First-principles data

kappa-carbide Co3AlC
functional: DFT-r2SCAN
net magnetization: 0.6 μB/atom

Na3NdSc2Te6 (space group C2/m, No. 12), point defect Zr_Sc
functional: r2SCAN+rVV10 with HSE06 band edges
ZPL position for hole capture by a center of charge 0: 0.99 eV
lattice reorganization energy λ (h⁺ capture, initial q = 0): 0.22 eV
average phonon energy for hole capture in charge state 0: 18 meV
S (Huang–Rhys, lower bound) for h⁺ capture at q = 0: 12.2
ΔEb (classical, nonradiative hole capture, q = 0): 0.65 eV
luminescence band maximum for radiative capture of a hole by the defect with charge 0: 0.76 eV